- monoclinic BaAgAuF6 (C2): r2SCAN static dielectric constant 9.2
- hexagonal YZn3N3 (P63/mmc): r2SCAN static dielectric constant 21.1
- monoclinic GaCrO3 (C2/c): r2SCAN+U and HSE06 static dielectric constant 9.2
- rhombohedral FeV3(PO4)6 (R3): r2SCAN+U and HSE06 static dielectric constant 21.8
- hexagonal Zn2In2O5 (P63/mmc): r2SCAN static dielectric constant 13.9
- β-SeO2: r2SCAN and r2SCAN+rVV10 static dielectric constant 10.1
- rhombohedral LuBiO3 (R3c): r2SCAN static dielectric constant 27.1
- Lu(SeO3)F (P21/m): r2SCAN static dielectric constant 7.7